{"compound": "Ru(0001) (clean surface)", "system": "surface Ru atom (bonded to 9 Ru, and to B and Cl of the adsorbate; 0.1 Å above the adsorbate-free surface's top heavy atom; one of 2 alike) beside reacted BCl3 (split into BCl2 (on Ru) and Cl (on Ru)), coverage 0.99 per nm²", "method": "r2SCAN+rVV10", "remark": "other products may be lower", "shortest Ru-Ru bond distance [Å]": 2.60, "maximum bond distance r_max(Ru–Ru) [Å]": 2.80, "Ru–B(ads) bond length [Å]": 2.26, "Ru–Cl(ads) bond length [Å]": 2.48}